First-principles data

Crystal, Symmetry, Functional, Volume [Å³ per atom]
Br2Cl2Ir, P2/m, r2SCAN+rVV10, 24
FeGa2MnPd4, P4/mmm, r²SCAN, 14
TlAg5Te4, Immm, r2SCAN+rVV10, 27
C15H13FN2O, P21, r2SCAN+rVV10, 10